1. NaFe(SO4)F·2H2O [P21/m]: r²SCAN+U average QTAIM atomic volume of Na 8.8 Å^3, average QTAIM atomic volume of Fe 9.6 Å^3, average QTAIM atomic volume of H 1.8 Å^3, average QTAIM atomic volume of S 3.6 Å^3, average QTAIM atomic volume of O 16.0 Å^3, average QTAIM atomic volume of F 14.8 Å^3
2. C17H16N4 [Pc, No. 7]: r²SCAN+rVV10 average QTAIM atomic volume of C 9.3 Å^3, average QTAIM atomic volume of H 6.6 Å^3, average QTAIM atomic volume of N 19.0 Å^3
3. InSn3 intermetallic [P-6m2, No. 187]: r2SCAN average QTAIM atomic volume of In 25.8 Å^3, average QTAIM atomic volume of Sn 27.2 Å^3
4. bismuth gallium rhodium sulfide (BiGaRh2S6) [P2_1/m, No. 11]: r2SCAN average QTAIM atomic volume of Bi 21.9 Å^3, average QTAIM atomic volume of Ga 12.7 Å^3, average QTAIM atomic volume of Rh 14.2 Å^3, average QTAIM atomic volume of S 22.6 Å^3